HSE06 predicts that C replacing O (C(O)) in monoclinic HfO2 (on the O site with 3 Hf neighbours at a mean 2.08 Å, net spin 1 μB at charge +3 and 0 μB at charge +2) (remark: it has rearranged away from the named sites; one charge is never the lowest (negative U); the spin is unsure; the host also self-traps holes; such barriers missed their lab check, and real ones can be far lower) has a classical barrier for hole capture at charge state +2 (configuration-coordinate diagram) of 0.68 eV and a Marcus barrier for valence-band hole capture by the +2 charge state of 0.74 eV.

DD-r²SCAN predicts that Si replacing N (Si(N)) in wurtzite GaN in P63mc (net spin 2 μB at charge +1 and 1 μB at charge 0) (remark: one charge is never the lowest (negative U); the same atoms are lower as another defect; from an extrapolated curve; such barriers missed their lab check, and real ones can be far lower) has a classical electron-capture energy barrier from the crossing of the configuration-coordinate curves, initial charge +1 of 1.24 eV and a classical barrier for hole capture at charge state 0 (configuration-coordinate diagram) of 0.44 eV.

HSE06 gives a Sn-vacancy complex (Sn(Si)–V(Si)) in diamond cubic Si in Fd-3m (net spin 1 μB at charge -1 and 0 μB at charge -2) (remark: it has rearranged away from the named sites; such barriers missed their lab check, and real ones can be far lower) a classical electron-capture energy barrier from the crossing of the configuration-coordinate curves, initial charge -1 of 0.10 eV and an activation barrier for capture of an electron at charge -1, Marcus model of 0.11 eV.

DD-r²SCAN gives Au replacing Si (Au(Si)) in alpha-quartz SiO2 in P3221 (net spin 1 μB at charge -2 and 0 μB at charge -3, in a metastable form at charge -2) (remark: an unsure charge correction; one vibration describes it poorly; such barriers missed their lab check, and real ones can be far lower) a classical electron-capture energy barrier from the crossing of the configuration-coordinate curves, initial charge -2 of 0.11 eV and an activation barrier for capture of an electron at charge -2, Marcus model of 0.04 eV.

HISS predicts that C at an interstitial site (C(i)) in β-Si3N4 in P63/m (net spin 2 μB at charge 0 and 1 μB at charge -1) (remark: such barriers missed their lab check, and real ones can be far lower) has a classical barrier for hole capture at charge state -1 (configuration-coordinate diagram) of 0.72 eV and a Marcus barrier for valence-band hole capture by the -1 charge state of 0.34 eV.

DD-r²SCAN predicts that Se on O's site in α-Al2O3 in R-3c (net spin 1 μB at charge +3 and 0 μB at charge +2, in a metastable form at charge +3) (remark: one charge is never the lowest (negative U); such barriers missed their lab check, and real ones can be far lower) has a classical barrier for hole capture at charge state +2 (configuration-coordinate diagram) of 0.13 eV and a Marcus barrier for valence-band hole capture by the +2 charge state of 0.05 eV.

HISS gives Pt replacing Ga (Pt(Ga)) in InGaZnO4 in P2/m (with its cations ordered, net spin 1 μB at charge 0 and 0 μB at charge -1) (remark: such barriers missed their lab check, and real ones can be far lower) a classical electron-capture energy barrier from the crossing of the configuration-coordinate curves, initial charge 0 of 0.01 eV, an activation barrier for capture of an electron at charge 0, Marcus model of 0.01 eV and a Marcus barrier for valence-band hole capture by the -1 charge state of 0.46 eV.

HISS predicts that S at a substitutional site (S(Ge)) in Ge-I (net spin 0 μB at charge +2 and 1 μB at charge +1) (remark: such barriers missed their lab check, and real ones can be far lower) has a classical barrier for hole capture at charge state +1 (configuration-coordinate diagram) of 1.85 eV and a Marcus barrier for valence-band hole capture by the +1 charge state of 1.99 eV.

HSE06 predicts that Pt on Si's site in zinc-blende SiGe in F-43m (an ordered alloy, net spin 1 μB at charge +1 and 2 μB at charge 0) (remark: the same atoms are lower as another defect; the spin is unsure; from an extrapolated curve; such barriers missed their lab check, and real ones can be far lower) has a classical electron-capture energy barrier from the crossing of the configuration-coordinate curves, initial charge +1 of 0.98 eV and a classical barrier for hole capture at charge state 0 (configuration-coordinate diagram) of 0.16 eV.

HISS predicts that an oxygen divacancy (V(O)–V(O)) in monoclinic Ga2O3 (on the O site with 3 Ga neighbours at a mean 1.91 Å and the O site with 3 Ga neighbours at a mean 1.87 Å, net spin 1 μB at charge +3 and 0 μB at charge +2, in a metastable form at charge +3) (remark: one charge is never the lowest (negative U); the pair isn't bound at some charges; the host also self-traps holes; such barriers missed their lab check, and real ones can be far lower) has a classical barrier for hole capture at charge state +2 (configuration-coordinate diagram) of 0.00 eV and a Marcus barrier for valence-band hole capture by the +2 charge state of 0.00 eV.

HISS gives Si replacing N (Si(N)) in wurtzite AlN in P63mc (net spin 3 μB at charge +2 and 2 μB at charge +1) (remark: the spin is unsure; such barriers missed their lab check, and real ones can be far lower) a classical barrier for hole capture at charge state +1 (configuration-coordinate diagram) of 0.65 eV and a Marcus barrier for valence-band hole capture by the +1 charge state of 0.51 eV.